{"formula": "GeSb2Te", "sg": "R3m", "xc": "r²SCAN", "volume [Å3/atom]": 32}
{"formula": "Sc3C4", "sg": "P4/mnc", "xc": "r²SCAN", "volume [Å3/atom]": 12}
{"formula": "ordered CuSiAs1.5P0.5", "sg": "Pmn2_1", "xc": "r²SCAN", "volume [Å3/atom]": 20}
{"formula": "MgNb2O4", "sg": "Pnnm", "xc": "HSE", "volume [Å3/atom]": 11}